Simulation summary

crystal	case	method	remark	infrared intensity per cell for polarization perpendicular to the surface [km/mol]
α-cristobalite SiO2(101) with 4.9 single silanols per nm²	band of the torsion of OH bonded to Hf (one mode per cell) at the reacting site before the step Hf-O-H* + SiH3(NiPr2) → Hf-O-SiH3* + HNiPr2 (earlier: HfCl4 binds at O-H and loses Cl as HCl, then H2O replaces the grafted group's Cl with OH, releasing HCl (three times)), 1.6 nm² cell	rev-vdW-DF2	not checked against measurements; less sure, as it couples to atoms that were held	18
otherwise H-covered Si(001)-2×1	band of the bend of SiH bonded to two Si (the higher in wavenumber of 2 such; one mode per cell) at the reacting site after the step Cl* + H* → HCl(g) (with both atoms from the first of two neighbouring top atoms that aren't dimerised (SiH-Cl and SiH-H); each site atom also has an outer H), 2.4 nm² cell	DFT (PBEsol)	not checked against measurements; the product may have lower forms	0.0